r²SCAN predicts that the (21̄1̄2) surface plane of La₂WO₆ [P31c] (remark: perhaps lowered by a distortion) has a surface energy of 1.01 J m-2.

r²SCAN predicts that the (100) surface plane of LiMgCuSn [F4̄3m] has a surface energy of 0.51 J m-2.

r²SCAN gives the (311̄) surface plane of Ag₃Au₃In [Cm] a surface energy of 0.82 J m-2.

r²SCAN predicts that the (102) surface plane of Mg₂AsI₆Br [P1̄] has a surface energy of 0.08 J m-2.

r2SCAN+rVV10 predicts that the (01-12) surface of AgSbS2 [R-3] has a surface energy of 0.38 J m-2.

r²SCAN predicts that the (111) surface of RhSbTe [P213] (remark: may be polar) has a surface energy of 1.13 J m-2.

r²SCAN predicts that the (11̄2) surface plane of SiB₈O₈F₁₂ [P1] has a surface energy of 0.08 J m-2.

r²SCAN gives the (210) surface plane of AlTiNbO₆ [P4₂nm] a surface energy of 1.31 J m-2.